compound, case, functional, remark, result
am-InGaZnO4, "In atom (bonded to 5 O; 3.52 Å from the defect) at an O vacancy holding one H (charge +1; as H on metal; the missing O was bonded to 2 In and 1 Ga; nearest metals Ga at 1.9 Å, In at 2.1 Å, In at 2.7 Å, In at 3.5 Å and In at 3.6 Å)", LAK on r2SCAN geometries, "such values missed their lab check, which had only other elements; a learned potential made the glass", quadrupole coupling C_Q of ¹¹⁵In 137 MHz
non-crystalline In–Ga–Zn oxide with [In]:[Ga]:[Zn] = 10:1:1, "In atom (neighbours O at 2.19, 2.20, 2.24, 2.24 and 2.24 Å; H at 1.85 Å; nearest metal In at 3.28 Å; 1.85 Å from the defect) at interstitial H (charge -1; as H on metal; nearest metals In at 1.9 Å, In at 2.3 Å, In at 2.9 Å, Ga at 3.1 Å and Ga at 3.4 Å)", HSE06 on r2SCAN geometries, "such values missed their lab check, which had only other elements; a learned potential made the glass; usually not the lowest form at this charge", quadrupole coupling C_Q of ¹¹⁵In 245 MHz; field-gradient asymmetry η 0.79
amorphous In-Zn mixed oxide with a molar In-to-Zn ratio of 5:1, "In atom (bonded to 4 O; 2.99 Å from the defect) at an O vacancy (charge 0; the missing O was bonded to 3 In and 1 Zn; nearest metals In at 1.8 Å, Zn at 2.4 Å, In at 2.6 Å, In at 2.7 Å and In at 3.0 Å)", DFT (r2SCAN), "such values missed their lab check, which had only other elements; a learned potential made the glass; it may ionize in a larger cell", quadrupole coupling C_Q of ¹¹⁵In 284 MHz; field-gradient asymmetry η 0.41
non-crystalline In–Ga–Zn oxide with [In]:[Ga]:[Zn] = 5:1:6, "In atom (bonded to 5 O; 3.72 Å from the defect) at an O vacancy holding one H (charge +1; as H on metal; the missing O was bonded to 1 In, 1 Ga and 1 Zn; nearest metals Zn at 1.8 Å, Ga at 2.0 Å, In at 2.7 Å, Zn at 3.3 Å and Zn at 3.4 Å)", DFT (r2SCAN), "such values missed their lab check, which had only other elements; a learned potential made the glass", quadrupole coupling C_Q of ¹¹⁵In -258 MHz; field-gradient asymmetry η 0.61